Calculated properties

## Ge3Si (P3)
vdW-DF2 results
calculated HOMO-LUMO gap: 0.136 eV

## ScInAl2N4 (P3m1), neutral Al vacancy (site 3 of 4), 48-atom cell
MN15 results
calculated HOMO-LUMO gap: 2.446 eV
net spin magnetization integrated over the cell: 3 Bohr magnetons
largest local spin magnetic moment μ_spin: 0.535 Bohr magnetons

## stannite SnHgCu2S4, Sn-site Pt, 1 in 5
DFT (PBEsol) results
calculated HOMO-LUMO gap: 0.000 eV

## PdCaBN (P4/nmm), N-site S, 1 in 8
rev-vdW-DF2 results
calculated HOMO-LUMO gap: 0.000 eV